DFT results

Task: estimate the RPBE//rev-vdW-DF2 result for the reaction SiH2* → SiH* + H* on Si-terminated TiSi(210) (axes b < c < a) (remark: not checked against measurements).
Answer: surface reaction energy ΔE, each adsorbate in its own cell 0.34 eV

Q: What does RPBE//r²SCAN+rVV10 give for the etch step *Hf + *OH + HBr(g) → *Hf-Br + H2O(g) (HBr turning OH into H2O) on hydroxylated monoclinic HfO2(-111) slab with surface densities of 2.3 terminal OH, 2.3 bridging OH and 2.3 H2O per nm² (1.31 nm² cell) (remark: not checked against measurements)?
A: The ΔEr from isolated reactants to desorbed products is -0.53 eV, the reaction energy from the separated reactants to the adsorbed products, before desorption is -0.89 eV and the desorption energy of the gaseous reaction product is 0.36 eV.

Q: What does r²SCAN+rVV10//rev-vdW-DF2 give for the reaction MoH(EtCp)* → MoH* + (EtCp)* on Mo(110) (remark: this method puts whole depositions too far uphill)?
A: The surface reaction energy ΔE, each adsorbate in its own cell is 0.23 eV.

Task: estimate the r²SCAN+rVV10 result for the etch step *ReO3 + *F → ReO3F(g) (the Re is an adatom, and takes F from the terrace) on F-covered Re(0001) (1.0 F atoms per nm² on the terrace) (1.05 nm² cell) (remark: not checked against measurements; the product is barely a minimum).
Answer: E_rxn to the adsorbed product state 0.97 eV and desorption energy of the gaseous reaction product 2.44 eV

Q: What does HSE06-D3(BJ)//r²SCAN+rVV10 give for the reaction SiH3Cl(g) → SiH2Cl* + H* (dissociative adsorption) at neighbouring atoms of two dimers in one row (bare Si and bare Si) on clean Si(001)-(2×1) (2.36 nm² cell) (remark: not checked against measurements; the path was followed in a higher electronic state)?
A: The energy of the product relative to the separated reactants is -2.32 eV.

Q: What does rev-vdW-DF2 give for the reaction AlH(CH2CHCH2)* → AlH* + CH2CHCH2* on Al/Ir-terminated IrAl(110) (remark: this method puts whole depositions too far uphill)?
A: The surface reaction energy ΔE, each adsorbate in its own cell is -0.23 eV.

Task: estimate the r²SCAN on r²SCAN+rVV10 geometries result for the reaction P-O + HCl → P-Cl + H-O of one molecule with one P-O bond in phosphorus-doped oxide (PSG) with 1 P per 8 Si (Si32P4O74 cell) (at one 1.57 Å bond picked as typical, with the attacked P bonded to 4 O, and the leaving O to 1 P and 1 Si at an angle of 134° to the bond) (remark: the same calculation in r2SCAN+rVV10 missed its lab check on reaction energies; the glass is a bond-switching model).
Answer: energy of reaction from the separated gas molecule and glass, negative when energetically favored 0.74 eV

Q: What does RPBE//rev-vdW-DF2 give for the reaction CH2CHCHC* → CHCHCHC* + H* on Al/Rh-terminated RhAl(110) (remark: not checked against measurements)?
A: The surface reaction energy ΔE, each adsorbate in its own cell is 0.06 eV.

Q: What does rev-vdW-DF2 on r²SCAN+rVV10 geometries give for the reaction Si-O + NH3 → Si-NH2 + H-O of one molecule with one Si-O bond in organosilicate glass (SiCOH) with CH2 as a quarter of its bridges (modelled as Si32C16O48H32) (at one 1.64 Å bond picked as typical, with the attacked Si bonded to 2 O and 2 C, and the leaving O to 2 Si at an angle of 131° to the bond) (remark: the same calculation in r2SCAN+rVV10 missed its lab check on reaction energies; the glass is a bond-switching model; other bonds change too)?
A: The energy of reaction from the separated gas molecule and glass, negative when energetically favored is 1.36 eV.

Q: What does r²SCAN+rVV10 give for the reaction O-H* + MoCl5 → O-MoCl4* + HCl at a full inhibitor layer of (dimethylamino)trimethylsilane (bound by SiMe3(NMe2) + H* → SiC3H9* + C2H7N; 3.0 per nm²) on hydroxylated m-ZrO2(-111) with 4.5 bridging OH/nm² (1.33 nm² cell) (remark: not checked against measurements; a surface atom is drawn up, over an unknown barrier; other bonds change too)?
A: The overall energy change of reaction from isolated reactants to isolated products is -0.22 eV.

Task: estimate the RPBE//rev-vdW-DF2 result for the reaction Ru(Me-amd)2(CO)2* + O* → Ru(Me-amd)(CO)2* + CH3NC(CH3)(O)NCH3* on Ru(0001) (Me-amd: N,N'-dimethylacetamidinate) (remark: this method puts whole depositions too far uphill).
Answer: surface reaction energy ΔE, each adsorbate in its own cell -0.02 eV

Q: What does r²SCAN+rVV10//rev-vdW-DF2 give for the reaction Rh(acac)(cod)* + O* → Rh(cod)* + CH3C(O)2CHC(CH3)O* on Rh(111) (acac: acetylacetonate, cod: 1,5-cyclooctadiene) (remark: this method puts whole depositions too far uphill; the slab's lower magnetic state isn't used)?
A: The surface reaction energy ΔE, each adsorbate in its own cell is 1.10 eV.

Q: What does optB88-vdW//rev-vdW-DF2 give for the surface reaction SiH2F(a) → SiH2(a) + F(a) on the Si termination of hexagonal MoSi2(10-11) (remark: not checked against measurements; the surface itself rearranges; a pose with a barely broken bond is lower)?
A: The surface reaction energy ΔE, each adsorbate in its own cell is -0.14 eV.

Task: estimate the rev-vdW-DF2 on r²SCAN+rVV10 geometries result for the reaction Si-O + H2O → Si-OH + H-O of one molecule with one Si-O bond in borosilicate glass with four B to 15 Si (modelled as Si30B8O72) (at one 1.63 Å bond picked as typical, with the attacked Si bonded to 4 O, and the leaving O to 2 Si at an angle of 140° to the bond) (remark: the same calculation in r2SCAN+rVV10 missed its lab check on reaction energies; the glass is a bond-switching model).
Answer: energy of reaction from the separated gas molecule and glass, negative when energetically favored 0.35 eV

Q: What does rev-vdW-DF2//r²SCAN+rVV10 give for the reaction Hf(NMe2)4 → Hf(NMe2)3* + NMe2* (Hf(NMe2)4 = tetrakis(dimethylamido)hafnium) on amorphous Ta2O5 with 4.7 OH per 100 Å² of surface (1.27 nm² cell) (remark: not checked against measurements; one patch of a glass that a learned potential made; the slab has a lower form)?
A: The reaction energy with the products still adsorbed, referenced to the separated reactants is -1.76 eV.

Q: What does r²SCAN+rVV10 give for the reaction HexSH → C6H13S* + H* (by S-H scission, opening one of the surface's Si-O bonds; HexSH = hexanethiol) on amorphous SiO2 with 4.1 OH per nm² (1.45 nm² cell) (remark: not checked against measurements; one patch of a glass that a learned potential made; the slab has a lower form)?
A: The reaction energy with the products still adsorbed, referenced to the separated reactants is -0.25 eV.

Q: What does r²SCAN+rVV10 give for the reaction [C4H9S]* + MoOCl4 → Cl* + [C4H9S]MoOCl3 at a full inhibitor layer of butanethiol (bound by BuSH → C4H9S* + ½ H2; 5.6 per nm²) on bare TiN(100) (1.78 nm² cell) (remark: not checked against measurements; other bonds change too; the reference layer relaxed to a lower form)?
A: The overall energy change of reaction from isolated reactants to isolated products is 1.24 eV.

Q: What does PBE0-D3(BJ) on r²SCAN+rVV10 geometries give for the reaction Si-H + H2 → Si-H + H2 of one molecule with one Si-H bond in hydrogenated a-SiC containing 42 atom % H (Si40C44H60 supercell) (at one 1.47 Å bond picked for a low transition state, with the attacked Si bonded to 1 H and 3 C, and the leaving H to 1 Si) (remark: the same calculation in r2SCAN+rVV10 missed its lab check on reaction energies; the glass is a bond-switching model; an exchange, so it measures only a rearrangement of the glass)?
A: The energy of reaction (referenced to the free gas and pristine glass, with the byproduct desorbed to the gas phase, negative when favorable) is 0.00 eV.

Task: estimate the HSE06-D3(BJ)//r²SCAN+rVV10 result for the etch step (*Cl)2(*O)3AlCl → the surface without it + AlCl3(g) (AlCl3 leaving; once the site has reacted with 3 HCl) on clean (0001) facet of α-Al2O3 (1.37 nm² cell) (remark: not checked against measurements).
Answer: reaction energy to the separated products 6.13 eV

Q: What does ωB97M-V//r²SCAN+rVV10 give for the etch step HBr(g) → Br (on 1 Ni) + H (on 1 O) (HBr splitting its H-Br bond, starting over Ni and O) on adsorbate-free NiO(100) (1.38 nm² cell) (remark: not checked against measurements; no Hubbard U)?
A: The E(product) − E(separated reactants) is -1.38 eV.

Q: What does RPBE//rev-vdW-DF2 give for the loss of one Cl atom from adsorbed Al(CH3)2Cl to the Cu(111) surface, leaving Al(CH3)2* and Cl* (remark: this method puts whole depositions too far uphill)?
A: The surface reaction energy ΔE, each adsorbate in its own cell is 0.23 eV.

Task: estimate the rev-vdW-DF2 result for the surface reaction Ta(NH)I4(a) → TaNI4(a) + H(a) on the N termination of ε-TaN(10-11) (remark: this method puts whole depositions too far uphill).
Answer: surface reaction energy ΔE, each adsorbate in its own cell -0.90 eV

Q: What does r²SCAN+rVV10//rev-vdW-DF2 give for the Al–Cl scission step Al(CH3CH(CH2)CH3)Cl(a) → Al(CH3CH(CH2)CH3)(a) + Cl(a) on the γ-TiAl(110) slab with Al termination (remark: this method puts whole depositions too far uphill; the slab's lower magnetic state isn't used)?
A: The surface reaction energy ΔE, each adsorbate in its own cell is 0.16 eV.

Q: What does rev-vdW-DF2 give for I atom transfer from adsorbed SiBrI3 to the Si-terminated NbSi2(10-12) surface, leaving SiBrI2* (remark: not checked against measurements)?
A: The surface reaction energy ΔE, each adsorbate in its own cell is -1.65 eV.